Computed values

When the band of the bend of OH bonded to Hf (one mode per cell) at the reacting site before the step O-Hf(C5H5)(NMe2)(OH)* + H2O → O-Hf(C5H5)(OH)2* + HNMe2 (earlier: HfCp(NMe2)3 binds at O-H and loses NMe2 as HNMe2, then H2O replaces the grafted group's NMe2 with OH, releasing HNMe2) on Q³ α-cristobalite SiO2(101) surface (4.9 SiOH nm⁻²) (1.6 nm² cell) is calculated with rev-vdW-DF2 (remark: not checked against measurements; less sure, as it couples to atoms that were held), the integrated IR absorption intensity per cell, polarised along the surface normal is 8.5 km/mol.